Calculated properties

pyrochlore europium stannate was studied in r2SCAN, where its C11 equals 301 GPa, its C12 equals 111 GPa and its C44 equals 93.0 GPa.
AgRhS2 in P21/m was studied in r2SCAN, where its electron effective mass m* equals 0.32 m_e.
Sc3In3TiS8 in R-3m, No. 166 was studied in r2SCAN, where its interband transition threshold equals 0.76 eV, its solar absorptance of an opaque sample equals 67 %, its visible transmittance T_vis at a film thickness of 10 nm equals 55 %, its energy width ΔE of the hyperbolic window equals 0.00 eV and its ⟨ε_2^inter⟩ (800–2500 nm) equals 2.9.
C6H6CuIN2O in P21/c, No. 14 was studied in r2SCAN+rVV10, where its band-gap shift per unit pressure equals -37.7 meV/GPa, its calculated ∂E_g/∂(ln V) equals 0.64 eV, its calculated V(∂E_g^dir/∂V) equals 0.65 eV and its bulk modulus B equals 17.1 GPa.
Within r2SCAN, NiInNbSe3 in P21/m, No. 11 is found to have a small-sphere absorption in water over the 400–700 nm range of 10 μm²/μm³ and a small-sphere absorption in water over the 700–1350 nm range of 3.4 μm²/μm³.
Within r2SCAN, K3Mg2PaS6 in C2/m is found to have a volume per atom of 24.0 Å^3/atom.
RbLaCr2O8 in P4/nnc, No. 126 was studied in r2SCAN, where its rubidium electric field gradient (V_zz) equals 3.54 ×10²¹ V/m², its (V_xx − V_yy)/V_zz at the Rb site equals 0.00, its abs(C_Q) for Rb equals 11.4 MHz, its highest zero-field quadrupole resonance frequency of the Rb nuclei equals 5.72 MHz, its lanthanum electric field gradient (V_zz) equals 7.03 ×10²¹ V/m² and its (V_xx − V_yy)/V_zz at the La site equals 0.00.
Within r2SCAN, Sr3B2N4 in Immm, No. 71 is found to have a ⟨q_Bader⟩(Sr) of 1.55 e, a ⟨q_Bader⟩(B) of 2.04 e and a ⟨q_Bader⟩(N) of -2.18 e.
Within r2SCAN, Ti4Nb2In2C in I4/mmm is found to have a Ti 3d contribution to N(E_F) in states per eV per Ti atom of 0.94, a Nb 4d contribution to N(E_F) in states per eV per Nb atom of 0.71, an In 5s contribution to N(E_F) in states per eV per In atom of 0.017, an In 5p contribution to N(E_F) in states per eV per In atom of 0.10 and a C 2p contribution to N(E_F) in states per eV per C atom of 0.12.
SmCuS2 in P21/c, No. 14 was studied in r2SCAN (remark: 4f levels left out), where its calculated bandgap energy equals 1.41 eV.
tetragonal dimanganese boride was studied in r2SCAN, where its net magnetic moment μ equals 0.02 μ_B/atom.
Within r2SCAN, Y4GeCBi in Cmcm, No. 63 is found to have a Re(ε) at 633 nm of 8.6 and an imaginary relative permittivity (2nk) at 633 nm of 11.
Within r2SCAN, Mg2Ru5GaP2 in P4/mbm, No. 127 is found to have a volume per atom of 14.2 Å^3/atom.
Within r2SCAN, Ca2IrSi in Amm2, No. 38 is found to have a volume per atom of 24.1 Å^3/atom.
Within r2SCAN+U+rVV10, TlMnFeCl6 in P312, No. 149 is found to have a volume per atom of 27.1 Å^3/atom.
Cs3CoCl7 in P21/c was studied in r2SCAN+U+rVV10, where its volume per atom equals 30.1 Å^3/atom.
CsRbCu2Se2 in P21/m, No. 11 was studied in r2SCAN+rVV10, where its m_e*[010] equals 0.16 m_e, its electron mass 5° off the c-axis equals 1.1 m_e and its CB effective mass m_e* at 5° from the a* direction equals 1.3 m_e.
Within r2SCAN, Sr2Pt2Sn3 in C2/m, No. 12 is found to have a volume per atom of 25.1 Å^3/atom.
Within r2SCAN, MgIr3In2 in P4/mmm, No. 123 is found to have a volume per atom of 16.1 Å^3/atom.
Within r2SCAN, YNi2Zn4 in P42/mnm, No. 136 is found to have a heat of formation of -0.34 eV per atom.
Within r2SCAN, LaIr2In5 in Immm, No. 71 is found to have a Fermi-level DOS including spin-orbit effects of 0.44 per eV per atom.
Within r2SCAN, KTa(AsO4)2 in C2/m is found to have an energy separation ΔE to the next valence band of 0.06 eV.
CaRu2Ga2C in P4/mmm, No. 123 was studied in r2SCAN, where its ε″ (interband, 3 eV) equals 11 and its ε″ (interband, 5 eV) equals 8.0.
Within r2SCAN, TaPt5Zn4 in P4/mmm is found to have a ⟨ε_2^inter⟩ (800–2500 nm) of 38.
Within r2SCAN, NiAuAl in I4mm, No. 107 is found to have a ⟨q_Bader⟩(Ni) of -0.88 e, a ⟨q_Bader⟩(Au) of -1.07 e and a ⟨q_Bader⟩(Al) of 1.95 e.
Within r2SCAN + spin-orbit coupling, TaCl2F2 in Immm, No. 71 is found to have a r2SCAN+SOC band gap of 2.22 eV.
Within r2SCAN, Rb2TlRhF6 in Fm-3m, No. 225 is found to have a n(Rb 4p) per atom summed over filled states of 6.0, an occupied Rb 4p band center relative to the valence band maximum of -10.19 eV, a n(Tl 6s) per atom summed over filled states of 1.8, an occupied Tl 6s band center relative to the valence band maximum of -2.87 eV, a n(Tl 6p) per atom summed over filled states of 0.4 and an occupied Tl 6p band center relative to the valence band maximum of -5.20 eV.
Eu7Cl2F12 in P-6, No. 174 was studied in r2SCAN, where its electron effective mass m_n* (density of states) equals 0.38 m_e, its effective density of states in the conduction band at room temperature equals 5.9e+18 per cm³, its energy separation to the next conduction band of the same spin equals 0.49 eV, its absolute energy difference between the majority- and minority-spin conduction band edges equals 0.49 eV, its valence band DOS mass equals 44 m_e and its effective density of states in the valence band at room temperature equals 7.3e+21 per cm³.
CdIn2Po4 in I-4, No. 82 was studied in r2SCAN+rVV10, where its effective mass of electrons in the (001) plane equals 0.037 m_e and its m_e* along c equals 0.080 m_e.
Within r2SCAN, WCrP2 in Pmc21, No. 26 is found to have a n(W 5d) per atom summed over filled states of 5.2, an occupied W 5d band center relative to the Fermi level of -3.40 eV, a n(Cr 3d) per atom summed over filled states of 5.2, an occupied Cr 3d band center relative to the Fermi level of -2.39 eV, a n(P 3p) per atom summed over filled states of 3.5 and an occupied P 3p band center relative to the Fermi level of -4.74 eV.
YNiPd2Ga4 in R-3m, No. 166 was studied in r2SCAN, where its ε″ (interband, 3 eV) equals 11 and its ε″ (interband, 5 eV) equals 6.6.
Within r2SCAN, Fe14ZnGe in Cmmm, No. 65 is found to have a n(Ge 4p) per atom summed over filled states of 3.5 and an occupied Ge 4p band center relative to the Fermi level of -4.54 eV.